Cr incorporated on the Zr sublattice in ZrSiO4 (zirconium(IV) silicate) (I4_1/amd) was studied in r²SCAN, where its Cr local moment for q = 0 (PAW sphere) equals 1.99 Bohr magnetons, its Cr local moment for q = -1 (PAW sphere) equals 2.68 Bohr magnetons and its Cr local moment for q = -2 (PAW sphere) equals 3.42 Bohr magnetons.